DFT results

## Hf5Pd3 intermetallic (P4/mmm), (110)-oriented surface, 4.6 Å film
MVS results
DOS near E_F (about ±0.2 eV): 0.895 states/eV per atom

## Ni2Ag2Cu2Al9 (P3m1), neutral Ni vacancy (site 2 of 2), 45-atom cell
r2SCAN results
average displacement of first-nearest-neighbor atoms away from the defect site: -0.017 angstrom
maximum change in position of a host atom: 0.188 angstrom